First-principles data

formula, system, method, remark, "log10 of the probability of reaction per impinging gas molecule at 300 °C, provided the layer does not block it"
reaction Ru(acac)2(CO)2* → Ru(acac)2(CO)* + CO* on Ru(0001) precovered with 5.0 CH3 per nm², "1.59 nm² cell, acac: acetylacetonate", harmonic transition-state theory on rev-vdW-DF2, "this method missed its lab check on clean surfaces' barriers; any barrier to entering the layer is left out; may be too fast, as any rise to the separated fragments isn't counted", 0.0